Computed values

We ran DFT-LDA on Al3P2Sb in I-4m2 and found that its E_f is -0.43 eV per atom.

We ran MACE-MPA-0 (machine-learned potential) on Pd2CuSn2 in C2/m and found that its average volume per atom is 18.9 Å³/atom.

When Ga2Se2S in Cm (-4.5% biaxial strain in the (100) plane, other dimensions held) is calculated with PET-OMAD-S+D3(BJ) (machine-learned potential), the softest optical mode frequency at q = 0 (negative if unstable) is 48.38 cm⁻¹.

When BaCaSn2O6 in Imm2 is calculated with TASK, the electron effective mass is 0.35 m_0.

We ran MACE-MPA-0 (machine-learned potential) on Li2PbGeS3Se in Cm and found that its E_f is -0.80 eV per atom.

When SiGe in P63mc is calculated with r²SCAN+SOC, the average volume per atom is 21.3 Å³/atom.

When In4AlN5 in R3m (-1.5% uniaxial strain along [1-100]) is calculated with HISS, the calculated bandgap is 1.73 eV.

We ran SCAN+rVV10 on Ta3In in Cmmm and found that its average volume per atom is 18.3 Å³/atom.

When NbFeAs in F-43m is calculated with GGA-PBEsol, the directionally averaged hole effective mass (harmonic mean) is 0.897 m_0, the Hill shear modulus is 103.4 GPa, the isotropic Young's modulus in the Voigt–Reuss–Hill (VRH) scheme is 266.2 GPa, the elastic tensor component C11 is 356.4 GPa and the elastic tensor component C12 is 135.0 GPa.

We ran HSE06+BSE on LiPbF3 in R3m and found that its refractive index at 589 nm including excitonic effects is 2.004.

We ran DFT-LDA on Ca4Co in Pm-3m and found that its average volume per atom is 30.4 Å³/atom.

We ran optPBE-vdW on AlGeTe3 in P-31m (on the lattice of AlSiTe3) (remark: without LO-TO splitting) and found that its highest optical phonon frequency at Γ is 284 cm⁻¹.

When Fe2CoPd in Cmmm is calculated with GGA-PBEsol, the DOS within ~0.2 eV of E_F is 0.809 states/eV per atom, the mean Fermi speed is 3.164 10⁵ m/s, the electron spin polarization in an energy window around E_F is -62.92 %, the Hill shear modulus is 81.99 GPa, the isotropic Young's modulus in the Voigt–Reuss–Hill (VRH) scheme is 217.0 GPa and the largest local spin magnetic moment μ_spin is 2.726 μ_B.

When Mn2B2Si in Cmmm (-1.6% biaxial strain in the (001) plane) is calculated with HSE06 hybrid DFT, the softest optical mode frequency at q = 0 (negative if unstable) is 180.9 cm⁻¹.

When CsRbHCl in R3m (+0.8% biaxial strain in the (0001) plane) is calculated with MS-PBEl, the strain energy is 0.207 meV atom⁻¹ and the direction-averaged in-plane stress σ_ip (positive for tension) is 0.138 GPa.

When La2Ge2S3OCl2 in Pm is calculated with GGA-PBEsol, the average Ge-site bond length (first coordination sphere) is 2.519 Å.